Calculations on Fe2HfSb (P63/mmc) with DFT-r2SCAN yield a field gradient Vzz (Sb) of 5.76 ×10²¹ V/m², a field gradient's asymmetry (Sb) of 0.17, a quadrupole coupling size (Sb) of 75.6 MHz and a highest NQR line (Sb) of 22.5 MHz. Calculations on CrSbO2F6 (P-1) with r2SCAN+U+rVV10 yield a field gradient Vzz (Cr) of -7.34 ×10²¹ V/m², a field gradient's asymmetry (Cr) of 0.07, a quadrupole coupling size (Cr) of 26.6 MHz, a highest NQR line (Cr) of 13.3 MHz, a field gradient Vzz (Sb) of 6.31 ×10²¹ V/m² and a field gradient's asymmetry (Sb) of 0.94. With r2SCAN+U+rVV10, we obtain for Rb4CrBr6 (P4/mnc) a field gradient Vzz (Rb) of -4.29 ×10²¹ V/m², a field gradient's asymmetry (Rb) of 0.21, a quadrupole coupling size (Rb) of 13.8 MHz, a highest NQR line (Rb) of 6.97 MHz, a field gradient Vzz (Cr) of 7.45 ×10²¹ V/m² and a field gradient's asymmetry (Cr) of 0.00. Calculations on SrMnIrAs2 (I-4m2) with DFT-r2SCAN yield a field gradient Vzz (Sr) of -1.68 ×10²¹ V/m², a field gradient's asymmetry (Sr) of 0.27, a quadrupole coupling size (Sr) of 12.4 MHz, a highest NQR line (Sr) of 2.05 MHz, a field gradient Vzz (Mn) of 1.96 ×10²¹ V/m² and a field gradient's asymmetry (Mn) of 0.39. Calculations on Li2PtF6 (P42/mnm) with DFT-r2SCAN yield a field gradient Vzz (Li) of 0.028 ×10²¹ V/m², a field gradient's asymmetry (Li) of 0.75, a quadrupole coupling size (Li) of 0.027 MHz and a highest NQR line (Li) of 0.015 MHz. With DFT-r2SCAN, we obtain for Ba2CaZn6 (P6/mmm) a field gradient Vzz (Ba) of -7.02 ×10²¹ V/m², a field gradient's asymmetry (Ba) of 0.00, a quadrupole coupling size (Ba) of 40.1 MHz, a highest NQR line (Ba) of 20.0 MHz, a field gradient Vzz (Ca) of -0.22 ×10²¹ V/m² and a field gradient's asymmetry (Ca) of 0.00. With r2SCAN+rVV10, we obtain for La2SeS2 (P-3m1) a field gradient Vzz (S) of 0.25 ×10²¹ V/m², a field gradient's asymmetry (S) of 0.00, a quadrupole coupling size (S) of 0.415 MHz and a highest NQR line (S) of 0.207 MHz. With DFT-r2SCAN, we obtain for Ba2PdAg3 (Fmmm) a field gradient Vzz (Pd) of 6.44 ×10²¹ V/m², a field gradient's asymmetry (Pd) of 0.12, a quadrupole coupling size (Pd) of 103 MHz and a highest NQR line (Pd) of 30.7 MHz. With r2SCAN+rVV10, we obtain for beta-Hg2MoO4 a field gradient Vzz (Mo) of -3.40 ×10²¹ V/m², a field gradient's asymmetry (Mo) of 0.84, a quadrupole coupling size (Mo) of 1.81 MHz and a highest NQR line (Mo) of 0.491 MHz. Calculations on RbRe2O4F7 (P2/c) with r2SCAN+rVV10 yield a field gradient Vzz (Rb) of 0.78 ×10²¹ V/m², a field gradient's asymmetry (Rb) of 0.47, a quadrupole coupling size (Rb) of 2.51 MHz, a highest NQR line (Rb) of 1.30 MHz, a field gradient Vzz (Re) of -33.7 ×10²¹ V/m² and a field gradient's asymmetry (Re) of 0.26. Calculations on La2Pd3AlSn4 (P-4m2) with DFT-r2SCAN yield a field gradient Vzz (La) of 6.89 ×10²¹ V/m², a field gradient's asymmetry (La) of 0.22, a quadrupole coupling size (La) of 34.3 MHz, a highest NQR line (La) of 7.31 MHz, a field gradient Vzz (Al) of -1.40 ×10²¹ V/m² and a field gradient's asymmetry (Al) of 0.00. With DFT-r2SCAN, we obtain for SrPtP (P213) a field gradient Vzz (Sr) of -0.16 ×10²¹ V/m², a field gradient's asymmetry (Sr) of 0.00, a quadrupole coupling size (Sr) of 1.21 MHz, a highest NQR line (Sr) of 0.202 MHz, a field gradient Vzz (P) of -1.90 ×10²¹ V/m² and a field gradient's asymmetry (P) of 0.00.